Task: estimate the DFT-r2SCAN result for a (0 1 0)-oriented Sr3PdP4 surface (Immm) (film 13.6 angstroms in thickness).
Answer: mean distance to the nearest neighbour 2.535 Å, distance between the film's outermost nuclei 13.10 Å and shortest distance between two atoms 2.128 Å

Task: estimate the mBEEF result for Ti2NbAl5 (I4/mmm).
Answer: density of states within about 0.4 eV of the Fermi level 0.534 states/eV per atom

Q: What does DFT-HSE06 give for a neutral Zn-on-Cd antisite (6-fold site) in Cd3ZnSn2O8 (Imm2) (28-atom cell)?
A: The calculated widest gap near the Fermi level is 2.001 eV and the calculated gap between filled and empty levels is 2.001 eV.

Q: What does GAM give for Pb4CdS2Se3 (Cm) (remark: doubtful)?
A: The mean electron mass is 0.17 electron masses.

Q: What does r²SCAN+rVV10 give for neutral In on the P site (site 1 of 3) in In4Al2P3As3 (P3m1) (48 atoms/cell)?
A: The calculated gap between filled and empty levels is 0.000 eV.

Task: estimate the DFT-r2SCAN result for Si replacing Al (site 4 of 7) in Ru2Pt5AgAl7 (Cm) (substitution level 1/21) (remark: doubtful: the cells may differ in a second way, such as a distortion that only some of them made, so their differences needn't come from the stated change).
Answer: density of states within about 0.4 eV of the Fermi level 0.487 states/eV per atom

Q: What does DFT-HSE06 give for a neutral Ca vacancy in CaLaY2Ru (P4/mmm) (30-atom cell)?
A: The density of states within about 0.4 eV of the Fermi level is 0.765 states/eV per atom.

Q: What does rVV10 give for Sn substituting for Ge (site 1 of 2) in Si4CGe3 (P-4m2) (1 in 12) (remark: doubtful: it includes the strain energy of another functional's geometry)?
A: The substitution energy is 0.96 eV.

Task: estimate the DFT-PBEsol result for a (1 0 0)-oriented Ti2Au3 surface (P4/nmm) (film 10.1 angstroms in thickness).
Answer: mean distance to the nearest neighbour 2.681 Å, distance between the film's outermost nuclei 8.460 Å and shortest distance between two atoms 2.641 Å

Q: What does DFT (LDA) give for HfNbMn2 (P4/mmm) (remark: doubtful: it includes the strain energy of another functional's geometry)?
A: The energy of formation is -0.18 eV per atom.

Task: estimate the PET-MAD-S 1.6 (machine-learned potential) result for MgAgSn (F-43m).
Answer: lowest optical phonon at the zone centre (negative if imaginary) 140.9 cm⁻¹

Task: estimate the DFT-PBEsol result for Nb2WCN2 (P-6m2).
Answer: density of states within about 0.4 eV of the Fermi level 0.256 states/eV per atom

Task: estimate the LDA+U result for TiVO4 (Pmc21).
Answer: net moment 0.17 μB per atom

Q: What does DFT-PBEsol give for Sr replacing Ba in BaCaZnSe3 (Cmcm) (substitution level 1/6)?
A: The substitution energy is 0.30 eV.

Task: estimate the rVV10 result for Nb replacing Ta in TaSnS4 (P21/m) (substitution level 1/4).
Answer: density of states within about 0.4 eV of the Fermi level 0.282 states/eV per atom

Q: What does r²SCAN+rVV10 give for a sheet of ZrReS4 (C2/m) (3 layers)?
A: The cleavage energy is 0.37 J/m².